First-principles data

1. ordered Bi2Sn0.5Ge1.5O7 [R-3m, rhombohedral]: SevenNet-l3i5+D3(BJ) (machine-learned potential) shear modulus (Hill average) 71.54 GPa, Young's modulus (Hill average) 190.0 GPa, highest zone-centre vibration of the computed cell 689.1 cm⁻¹, Poisson's ratio (Hill average) 0.328, longitudinal speed of sound in a polycrystal 5.767 km/s, transverse speed of sound in a polycrystal 2.919 km/s
2. Ca2CrReO6 [Fm-3m, cubic]: PET-OMat-S (machine-learned potential) shear modulus (Hill average) 68.71 GPa, Young's modulus (Hill average) 181.9 GPa, elastic constant C11 294.0 GPa, elastic constant C12 111.3 GPa, elastic constant C44 56.72 GPa, highest zone-centre vibration of the computed cell 896.6 cm⁻¹